DFT results

hexagonal SnSiC2 (space group No. 186)
functional: PBE
directional harmonic mean hole mass ⟨1/mh*⟩⁻¹: 0.476 m_e
polycrystalline shear modulus in the Voigt-Reuss-Hill approximation: 114.3 GPa
Hill-averaged Young's modulus: 276.6 GPa
elastic stiffness coefficient c11: 322.0 GPa
elastic stiffness coefficient c12: 86.07 GPa

orthorhombic Cd7SSe6 (space group No. 44)
functional: PBEsol
directional harmonic mean hole mass ⟨1/mh*⟩⁻¹: 0.151 m_e